DFT results

| Compound | Space group | System | Theory | Remark | Result |
|---|---|---|---|---|---|
| CuC₄N₂H₄Cl₂ | C2/m | nanosheet, 3-layer | rVV10 | - | cleaving energy 0.40 J m-2 |
| Al1 Ga1 Mg6 | P4/mmm | neutral Al vacancy, pure-element reservoirs, 64-atom supercell | r²SCAN+D3(BJ) | - | defect formation enthalpy ΔHf 1.04 eV |
| Ba2 F1 N2(010) slab | C2/c | 8.2 Å slab | PET-MAD-S 1.6 (machine-learned potential) | - | surface energy per unit area 0.61 J m-2 |
| Bi2 Ge3 O9 | P6₃/m | substitutional In impurity at the Ge site, 1 in every 6 substituted | LDA | doubtful: it includes the strain energy of another functional's geometry | energy of substitution 2.60 eV |